| Formula | Space group | Case | Theory | Remark | Result |
|---|---|---|---|---|---|
| Ag$_{2}$FeSnS$_{4}$ | No. 42 | bismuth on the tin site ($\mathrm{Bi_{Sn}}$), 1 in every 4 substituted | PBEsol+U | doubtful: the moment doesn't fit the electron count, so bands are partly filled on this k-mesh | total magnetization of the cell 0.770 μ_B; maximum site-projected spin moment 3.570 μ_B |
| Ag$_{2}$Al$_{2}$STe$_{3}$ | No. 5 | - | DFT-LDA | - | V/N 26.8 Å³/atom |
| HfVGa | P4/nmm | (100) surface, 9.2 Å film | r2SCAN meta-GGA | - | N(E) within ~0.2 eV of E$_{F}$ 0.962 states/eV per atom |
| In$_{3}$N$_{2}$P | No. 156 | neutral vacancy on the nitrogen sublattice ($\mathrm{V_{N}}$) (site 2 of 4), supercell size: 36 atoms | HSE12s | - | N(E) within ~0.4 eV of E$_{F}$ 0.117 states/eV per atom |
| KNa$_{2}$Ag$_{3}$P$_{2}$ | No. 166 | neutral sodium-on-potassium antisite ($\mathrm{Na_{K}}$), 32 atoms per supercell, pure elements as reference | r2SCAN meta-GGA | - | formation enthalpy 0.51 eV |
| NaAuGe | No. 44 | neutral vacancy on the sodium sublattice ($\mathrm{V_{Na}}$) (site 2 of 2), 24 atoms per supercell, pure elements as reference | r2SCAN meta-GGA | - | formation enthalpy 1.83 eV |
| La$_{2}$GaN$_{3}$(0 0 1) slab | No. 15 | thickness t = 11.9 Å | HSE06 hybrid DFT | - | ionization energy 4.45 eV |
| cubic perovskite BaNbO$_{3}$ | No. 221 | - | PBEsol+DMFT | - | maximum PM-phase persistent d-shell moment 0.202 μ_B; maximum instantaneous local moment of a d shell 1.488 μ_B |